Calculated properties

hydrogen-covered AlN(0001), neutral Sc atom on Al's site, H-covered to 0.75 monolayer, 1.00 nm² periodic surface cell; HSE06-D3(BJ)//r2SCAN+rVV10 (remark: r2SCAN+rVV10 missed its lab check; includes a rearrangement of the surface); segregation energy from the fifth atomic layer to the top atomic layer (a covered site) (negative if favourable) -1.05 eV; segregation energy from the fifth atomic layer to the top atomic layer (a threefold site) (negative if favourable) -1.03 eV; segregation energy from the fifth atomic layer to the third atomic layer (negative if favourable) 0.15 eV